Simulation summary

Compound  Method  Remark  Formation energy when neutral (Mo-rich, with Ni from fcc Ni) [eV]  Formation energy when neutral (S-rich, with Ni from fcc Ni) [eV]
nickel atom replacing sulfur in a free-standing 2H-MoS2 monolayer  r2SCAN+rVV10  a lower bound, as the guest's own compounds aren't counted; not checked against measurements  2.24  3.62